Calculated properties

Compound	Symmetry	System	Functional	Remark	Result
Zr$_{2}$AgAl	P4/mmm	+0.5% strain applied along the [110] axis	EAM (force field)	without LO-TO splitting	highest-frequency Γ mode without LO–TO splitting 233 cm-1
zinc-blende SiGe	F-43m	+1% biaxial strain in the (110) plane	SOGGA11-X	-	calculated E$_{g}$ (direct) 3.911 eV
SnPtS$_{2}$SeTe	Cm	-	vdW-DF3-opt1	-	calculated band gap 0.0 eV
LiTaPtZn	F$\bar{4}$3m	-	PBEsol	doubtful	average electronic part of the relative permittivity 21.57; isotropically averaged refractive index n(λ → ∞) 4.645
Cd$_{2}$Al$_{2}$O$_{5}$	R3m	-	MACE-MPA-0 (machine-learned potential)	-	stiffness matrix element C44 26.64 GPa; isotropic Poisson ratio (VRH) 0.393; polycrystalline longitudinal elastic wave velocity v$_{l}$ 5.706 km/s; transverse elastic wave velocity in the polycrystal 2.397 km/s; θ$_{D}$ from the mean sound velocity 351.5 K
CsAuZrF6	C2	-	r2SCAN	without LO-TO splitting	highest-frequency Γ mode without LO–TO splitting 575 cm-1
Heusler FeCo$_{2}$Sn	-	-	r2SCAN	-	ΔH$_{f}$ -0.1 eV atom⁻¹
Sc$_{3}$In$_{3}$Al$_{2}$N$_{8}$	P2/m	-	PBEsol	-	volume 11 Å3/atom
Cu$_{3}$Pd	R$\bar{3}$m	-	optB86b-vdW	doubtful: it includes the strain energy of another functional's geometry	ΔH$_{f}$ 0.0 eV atom⁻¹
ZrTe$_{2}$S$_{6}$	C2/m	-	HSE06+D3(BJ)	-	calculated E$_{g}$ (direct) 1.357 eV
TaNbRuN$_{3}$	Amm2	-	r2SCAN	-	electronic DOS in a window of about ±0.2 eV centered on the Fermi energy 0.268 states/eV per atom; unscreened plasma energy averaged over polarisation directions 3.307 eV; bulk resistivity × MFP, directional mean 21.35 10⁻¹⁶ Ω m²
AuSnBi	F$\bar{4}$3m	-	PBEsol	-	volume 27 Å3/atom
Pt$_{2}$CuAl$_{3}$	P$\bar{3}$m1	-	PBEsol	-	volume 14 Å3/atom
rock salt GaTe	Fm$\bar{3}$m	-	PBEsol	-	electronic DOS in a window of about ±0.2 eV centered on the Fermi energy 0.386 states/eV per atom; Fermi-surface average of v$_{F}$ 11.79 10⁵ m/s
YSc$_{2}$Al$_{6}$	P6/mmm	-	HISS	-	lowest optical phonon frequency at Γ (imaginary shown as negative) 152.5 cm-1
Ga$_{3}$AlAs$_{2}$Sb$_{2}$	R3m	-	SevenNet-0 (machine-learned potential)	-	volume 27 Å3/atom
MgSb$_{4}$O$_{8}$	P$\bar{1}$	-	HSE06	without LO-TO splitting	highest-frequency Γ mode without LO–TO splitting 675 cm-1
Sc$_{2}$Ru$_{3}$Ir	R$\bar{3}$m	-	SevenNet-l3i5 (machine-learned potential)	-	ΔH$_{f}$ -0.5 eV atom⁻¹
Ti4C2GeZn	P-6m2	-	r2SCAN	-	electronic DOS in a window of about ±0.2 eV centered on the Fermi energy 0.422 states/eV per atom
MgZn$_{2}$Hg$_{3}$Se$_{4}$Te$_{2}$	Cm	-	AM05	-	hole effective mass m$_{h}$* harmonically averaged over directions 0.173 m₀; alloy formation enthalpy from the P31m parent compounds MgZn$_{5}$Se$_{4}$Te$_{2}$ and MgHg$_{5}$Se$_{4}$Te$_{2}$ -3.617 meV atom⁻¹
CaS$_{2}$	Immm	-	MACE-MPA-0 (machine-learned potential)	-	Hill shear modulus 16.52 GPa; Young's modulus (Voigt–Reuss–Hill average) 44.24 GPa; isotropic Poisson ratio (VRH) 0.339; polycrystalline longitudinal elastic wave velocity v$_{l}$ 5.284 km/s; transverse elastic wave velocity in the polycrystal 2.607 km/s; θ$_{D}$ from the mean sound velocity 303.2 K
Sr$_{2}$Ag	I4/mmm	-	r2SCAN+D4	doubtful	electronic DOS in a window of about ±0.2 eV centered on the Fermi energy 0.887 states/eV per atom
Bi$_{4}$As$_{2}$S$_{3}$	P$\bar{3}$m1	-	LDA	without LO-TO splitting	highest-frequency Γ mode without LO–TO splitting 240 cm-1
Hg$_{2}$Mg$_{2}$Se$_{3}$Te	P$\bar{4}$m2	-	PET-MAD-S 1.6 (machine-learned potential)	-	lowest optical phonon frequency at Γ (imaginary shown as negative) 19.07 cm-1